We ran r2SCAN+rVV10 on the reaction Ti-O + H2 → Ti-H + H-O of one molecule with one Ti-O bond in vitreous SrTiO3 (post-reaction, one 1.74 Å Ti–O bond taken as typical, attacked Ti bonded to 5 O, leaving O to 1 Ti and 3 Sr angled at 111°, 127°, 142° from the bond) (remark: a learned potential made the glass; other bonds change too; reducing the cations instead may be far more favourable; the attacked bond doesn't fully break) and found that its Ti···O separation of the attacked centre and the leaving atom is 1.97 Å, its d(Ti–H) between the attacked atom and the attacking atom from the molecule is 1.79 Å, its d(H_attacking–H_transferred) is 3.26 Å and its distance between the leaving-group oxygen and the transferring hydrogen is 0.99 Å.
When a defect pair of a Li interstitial and a P substitutional on N in wurtzite gallium mononitride (space group P6_3mc) (charge +1, atom: Ga with 3 N at 1.88 to 1.99 Å, 1 P at 2.22 Å and 1 Li at 2.34 Å, 2.2 Å from the defect) is calculated with PBEsol ΔSCF on r2SCAN geometries (remark: such values missed their lab check, which had only other elements), the Ga 2p core-electron binding energy shift (ΔCEBE) relative to the pristine lattice is 0.51 eV.
We ran LAK on r2SCAN geometries on an O atom (bonded to 2 In and 1 Ga at 1.89 to 2.24 Å) in amorphous mixed oxide of indium, gallium and zinc in the atomic proportions 4:1:1 (no defects, quench #5) (remark: such values missed their lab check; a learned potential made the glass) and found that its ¹⁷O NMR quadrupolar coupling parameter C_Q is 4.43 MHz.
We ran RPBE on a single Co adatom on the Cu(100) surface whose outermost layer is one-quarter W (remark: not checked against measurements; the adatom is metastable, as it's lower once it enters or rearranges the surface; the adatom is partly embedded, or the surface buckles under it; probably depends on the cell's size; the added element's arrangement is assumed) and found that its Ea for hopping along the second-fastest diffusion direction is 0.601 eV.
When the etch step F2(g) → 2 F (together on 1 Se) (F2 breaking its F-F bond) on monolayer MoSe2 (1.51 nm² cell) is calculated with r2SCAN+rVV10, the Δμ⊥ per cell (initial surface → adsorbed products, outward positive) is -0.32 e Å.
We ran rev-vdW-DF2 on the reaction Si3H8* → SiH3SiH2SiH2* + H* on Si-terminated C54-TiSi2(111) precovered with 3.9 (Cp) per nm² (A = 1.82 nm²) (remark: this method missed its lab check on clean surfaces' barriers; the layer has a lower arrangement that the search missed; the barrier may be too high, as the path starts above the reactants' lowest state; the barrier may be too low, as DFT didn't follow the whole path) and found that its transition-state energy referenced to the vapor-phase reactant is 1.25 eV.
We ran r²SCAN on an O atom (of a hydroxyl; neighbours Ga at 1.83 Å (which has 4 O), Zn at 2.01 Å (5 O); H at 1.008 Å; 1.01 Å from the defect) at interstitial H (charge +1; as a hydroxyl; nearest metals Ga at 2.3 Å, Ga at 2.4 Å, Zn at 2.5 Å, Zn at 2.6 Å and Ga at 3.1 Å) in amorphous mixed oxide of indium, gallium and zinc in the atomic proportions 1:4:1 (remark: such values missed their lab check; a learned potential made the glass) and found that its ¹⁷O NMR quadrupolar coupling parameter C_Q is 5.42 MHz and its electric field gradient asymmetry parameter is 0.47.
When a surface Ta atom (bonded to 5 O, and to Br of the adsorbate; 1.9 Å below the adsorbate-free surface's top heavy atom) beside reacted HBr (split into Br (on Ta) and H (on O)) on amorphous Ta2O5 with 4.7 OH groups/nm² (coverage = 0.79/nm2) is calculated with HSE06 ΔSCF on r2SCAN+rVV10 geometries (remark: its lab check passed, but had no case like this; one small patch, and a learned potential made the glass; the surface is metastable, as it has a lower form; its calibration, in a metal, may not carry over; other products may be lower; less sure for a transition metal in a compound), the BE(Ta 4f7/2) relative to E_vac of the surface prior to adsorption (single-line experimental calibration) is 31.15 eV.
When a Cr substitutional on Ge in rutile germanium(IV) oxide (space group P4_2/mnm) (charge +1, spin 1/2, about D2h symmetry, nucleus: Ge with 6 O at 1.86 to 1.92 Å, 3.44 Å from the atom with the most spin, mean of 4 alike) is calculated with HSE06 (remark: the isotropic part lacks core polarization), the smallest-magnitude principal value of the ⁷³Ge hyperfine tensor is -2.04 MHz, the ⁷³Ge hyperfine principal value A2 (ordered by magnitude) is -2.05 MHz and the ⁷³Ge A-tensor eigenvalue of largest magnitude is -2.42 MHz.
When H-decorated O vacancy near the interface of amorphous HfO2 on amorphous SiO2 (in the amorphous HfO2, 2.0 Å away from interface 1) is calculated with TASK (remark: one site in one model; a metastable level in HSE06; the glass itself may hold the carrier; includes a wider rearrangement of the stack; the same calculation in HSE06 missed its lab check), the thermodynamic charge-state transition energy (-1/-2) measured from the valence band top of amorphous HfO2 is 4.46 eV and the thermodynamic charge-state transition energy (-2/-3) measured from the valence band top of amorphous HfO2 is 4.43 eV.
We ran rev-vdW-DF2 on BH3 adsorbate on Ru(0001) with a preadsorbed Me-amd density of 3.1 nm⁻² (1.59 nm² cell, Me-amd: N,N'-dimethylacetamidinate) (remark: this method missed its lab check on clean surfaces; the clean surface's cell may differ in width) and found that its ΔΔE_ads vs. clean surface (positive = weaker binding) is 0.35 eV.
We ran PBEsol ΔSCF on r2SCAN geometries on a defect pair of an O substitutional on As and a Cu substitutional on Ga in ZB gallium monoarsenide (charge -1, atom: As with 1 Cu at 2.30 Å and 3 Ga at 2.41 to 2.43 Å, 2.3 Å from the defect) (remark: such values missed their lab check; one k-point can split like atoms by about 0.3 eV) and found that its As 3d core-electron binding energy shift (ΔCEBE) relative to the pristine lattice is -0.64 eV.
When interstitial Fe (Fe_i) diffusion in Ta2N (tantalum heminitride) (space group P-31m) is calculated with optB86b-vdW on r2SCAN geometries (remark: not checked against measurements), the migration barrier within the (001) plane is 1.55 eV, the upper bound on the 3D migration barrier is 2.07 eV and the formation energy of the highest transition state for Fe migration, referenced to bulk Fe is 5.61 eV.
We ran binary-encounter-Bethe (BEB) theory on G0W0 levels//ωB97X-D3(BJ) on gaseous WCl3(OH) (name: trichloro(hydroxo)tungsten) (remark: not checked against measurements) and found that its electron-impact ionisation rate coefficient for Maxwellian electrons at kT = 2 eV is 5.2e-16 m³/s, its electron-impact ionisation rate coefficient for Maxwellian electrons at kT = 3 eV is 3.9e-15 m³/s, its electron-impact ionisation rate coefficient for Maxwellian electrons at kT = 5 eV is 2.5e-14 m³/s and its electron-impact ionisation rate coefficient for Maxwellian electrons at kT = 10 eV is 1.3e-13 m³/s.
We ran PBEsol on HSE06 geometries on a defect pair of a Ge substitutional on Al and a Ga substitutional on Al in wurtzite aluminium nitride (space group P6_3mc) (charge 0, spin 1/2, about Cs symmetry, nucleus: Ge with 4 N at 1.96 to 1.99 Å, part of the defect and with the most spin) (remark: this charge is never the stable one) and found that its germanium-73 quadrupole coupling constant (QCC) is 7.69 MHz and its net unpaired spin inside the atomic Voronoi polyhedron is 0.232 electrons.
We ran HSE06 on Sr on Zr's site next to Ta on Zr's site in monoclinic ZrO2 (space group P21/c) (charge 0, spin 1/2, about C1 symmetry, nucleus: Zr with 7 O at 2.04 to 2.31 Å, 3.91 Å from the atom with the most spin) (remark: this charge is never the stable one; the sign means little, as η is near 1) and found that its ⁹¹Zr quadrupole coupling constant CQ is 23.3 MHz and its asymmetry parameter η is 0.99.